With r²SCAN ΔSCF on r²SCAN+rVV10 geometries, we obtain for a C atom (in C7H11NZr; bonded to 3 H and N; one of 2 alike) of the adsorbed product of the step O-Zr(C5H5)(NMe2)2* + H → O-Zr(C5H5)(NMe2)* + HNMe2 (earlier: ZrCp(NMe2)3 binds at O-H and loses NMe2 as HNMe2) on α-cristobalite SiO2(101) with 4.9 single silanols per nm² (coverage 0.61 per nm²) (remark: not checked against measurements; the product may have lower forms) a C 1s BE shift vs. C bonded to 3 H and N in ZrCp(NMe2)3(g) of -0.46 eV, an initial-state part of the C 1s shift (relative to C bonded to 3 H and N in gaseous ZrCp(NMe2)3) of 0.18 eV and a final-state (screening) part of the C 1s shift (relative to C bonded to 3 H and N in gaseous ZrCp(NMe2)3) of -0.64 eV.
With DFT (PBEsol), we obtain for the Σ3 (221̄)/(001)[11̄0] asymmetric tilt GB in B1-MgO (remark: not checked against measurements) a grain boundary formation energy of 2.311 J/m2.
Calculations on the reaction Mo(NMe2)4 → Mo(NMe2)3* + NMe2* (Mo(NMe2)4 = tetrakis(dimethylamido)molybdenum) at a full inhibitor layer of butanethiol (bound by BuSH → C4H9S* + ½ H2; 5.9 per nm²) on clean (110) surface of molybdenum (1.54 nm² surface unit cell, gas-phase pressure of 10 Pa) with transition-state theory on rev-vdW-DF2//r²SCAN+rVV10 (remark: not checked against measurements; a surface atom is drawn up, over an unknown barrier; from a constrained structure, not a true saddle; with estimated vibrations) yield a log10 of the rate constant from the adsorbed state in s⁻¹ at 250 °C of -63.6.
Calculations on a vacuum-separated Hf₀.₅Zr₀.₅O₂ (100) slab containing 8 cation planes and constructed from the tetragonal structure (space group P42/nmc) (indexing basis (a, b, c) = (3.6, 3.6, 5.2) Å, interleaved Hf and Zr planes, ε∥ = +3% (biaxial), both faces bare) with one-shot HSE06 on r²SCAN+rVV10 orbitals and geometries (remark: this method missed its lab check; it may have no barrier to the lower form; only metastable; the k-mesh can miss a band edge) yield an IP (bulk VBM, average of both sides) of 7.77 eV.
Calculations on the reaction MoI* + H* → Mo* + HI* on Mo/N-terminated β-Mo2N(001) with harmonic transition-state theory on optB88-vdW//rev-vdW-DF2 (remark: the same calculation in rev-vdW-DF2 missed its lab check on barriers; only an estimate, as no saddle converged) yield a lg(kf/s⁻¹) at 200 °C, site-normalised, unit coverages of -11.0, a lg(kf/s⁻¹) at 300 °C, site-normalised, unit coverages of -6.8, a lg(kf/s⁻¹) at 400 °C, site-normalised, unit coverages of -3.8 and a log10(k_rev/s⁻¹) at 300 °C, per site at unit coverages of 11.5.
With r²SCAN ΔSCF, we obtain for a Zn atom (neighbours O at 1.95, 1.98 and 2.07 Å; H at 1.58 Å; nearest metal Zn at 2.81 Å; 1.58 Å from the defect) at an O vacancy holding one H (charge -1; as H on metal; the missing O was bonded to 1 In and 2 Zn; nearest metals Zn at 1.6 Å, Zn at 1.9 Å, In at 2.0 Å, Zn at 3.0 Å and Zn at 3.1 Å) in amorphous In-Ga-Zn oxide (In:Ga:Zn = 1:1:2) (remark: not checked against measurements; a learned potential made the glass; it may ionize in a larger cell; metals trap two of the electrons, and in HSE06 such forms are almost never as stable as charge +1; without the cell's charged background, about 0.2 eV higher per unit of positive charge) a ΔBE(Zn 2p) relative to the Zn mean in the defect-free film of -0.01 eV.
With DFT (r2SCAN), we obtain for a Zn atom (bonded to 4 O; 3.25 Å from the defect) at an O vacancy holding one H (charge +1; as H on metal; the missing O was bonded to 2 In, 1 Ga and 1 Zn; nearest metals In at 1.8 Å, Zn at 2.2 Å, Ga at 2.2 Å, In at 2.5 Å and Zn at 3.4 Å) in amorphous In-Ga-Zn oxide (In:Ga:Zn = 1:3:6) (remark: such values missed their lab check; a learned potential made the glass; includes a lasting rearrangement of the glass) a ⁶⁷Zn quadrupole coupling constant (C_Q) of 22.6 MHz and an asymmetry parameter of the nuclear quadrupole interaction of 0.40.
With LAK ΔSCF on r²SCAN geometries, we obtain for an In atom (neighbours O at 2.10, 2.11, 2.16, 2.24, 2.24 and 2.42 Å; nearest metal Zn at 3.26 Å) in amorphous 2:1:1 indium-gallium-zinc oxide (melt-quench model no. 6, without defects) (remark: not checked against measurements; a learned potential made the glass) a ΔBE(In 3d) relative to the In mean in the defect-free film of -0.35 eV.
Calculations on an In atom (bonded to 6 O and 1 H; to 6 O without the defect; 2.23 Å from the defect) at interstitial H (charge -1; as H on metal; nearest metals Zn at 1.9 Å, In at 2.0 Å, In at 2.2 Å, Zn at 3.2 Å and Ga at 3.3 Å) in amorphous 5:1:6 indium-gallium-zinc oxide with DFT (r2SCAN) (remark: not checked against measurements; a learned potential made the glass; usually not the lowest form at this charge; without the cell's charged background, about 0.2 eV higher per unit of positive charge; with the core hole its sign may differ) yield an In 1s binding energy shift without final-state effects, relative to the In average in the defect-free film of 0.45 eV and a change in the atom's initial-state In 1s binding energy on introducing the defect of -0.08 eV.
Calculations on the gas-phase dissociative ionization e⁻ + SnH2(OMe2) → SnH(OMe2) + H⁺ + 2 e⁻ with PBE0-D3(BJ)//ωB97X-D3(BJ) (remark: not checked against measurements) yield a thermochemical onset at 0 K of 16.28 eV.
With rev-vdW-DF2, we obtain for the reaction Rh(chd)* → Rh(cyclo[CH2CHCHCHCHCH])* + H* on Rh(111) (chd: 1,3-cyclohexadiene) (remark: this method puts whole depositions too far uphill) a ΔEr (each adsorbed species calculated separately) of -0.45 eV.
Calculations on H₂O on N/Ti-terminated TiN(100) with optB88-vdW//rev-vdW-DF2 (remark: the same calculation in rev-vdW-DF2 missed its lab check on binding energies) yield a harmonic free energy of adsorption at 10 Pa and 200 °C of 0.46 eV, a harmonic free energy of adsorption at 10 Pa and 300 °C of 0.67 eV and a harmonic free energy of adsorption at 10 Pa and 400 °C of 0.88 eV.
Calculations on the reaction Si-O + H2 → Si-H + H-O of one molecule with one Si-O bond in porous organosilicate glass (SiCOH) with two methyl groups to three Si (modelled as Si27C18O45H54) (at one 1.62 Å bond picked for a low transition state, with the attacked Si bonded to 3 O and 1 C, and the leaving O to 2 Si at an angle of 136° to the bond) with rev-vdW-DF2 on r²SCAN+rVV10 geometries (remark: not checked against measurements; the glass is a bond-switching model) yield a reactant complex energy with respect to the isolated molecule and the empty glass of -0.11 eV.
Calculations on the gas-phase reaction MgCp(NHtBu) → MgCp + NHtBu with CCSD(T)//PBE0-D3(BJ) (remark: not checked against measurements) yield a BDE at 298 K of 327.3 kJ/mol.
Calculations on a 6-atom Ru cluster on the β-Si₃N₄(101̄0) surface with NH₂ and NH groups at 4.5 and 4.5 per nm², respectively (lowest-energy geometry found, no chemical reaction with the support) with DFT (PBEsol) (remark: the same calculation in r2SCAN+rVV10 missed its lab check) yield an excess energy per atom relative to the bulk metal of 2.76 eV, a cluster binding energy per atom with respect to atoms in vacuum (> 0 if bound) of 5.01 eV and a fragmentation energy, N → 4 + 2 atoms, both fragments adsorbed of 5.26 eV.
Calculations on an O atom (bonded to 3 In and 1 Zn; 3.47 Å from the defect) at interstitial H (charge -1; as a hydroxyl; nearest metals In at 2.7 Å, In at 2.8 Å, In at 2.9 Å, In at 3.0 Å and Zn at 3.1 Å) in amorphous 3:1:1 indium-gallium-zinc oxide with DFT (r2SCAN) (remark: such values missed their lab check; a learned potential made the glass; metals trap two of the electrons, and in HSE06 such forms are almost never as stable as charge +1; includes a lasting rearrangement of the glass) yield a NQCC C_Q for ¹⁷O of 1.73 MHz and an asymmetry parameter of the nuclear quadrupole interaction of 0.83.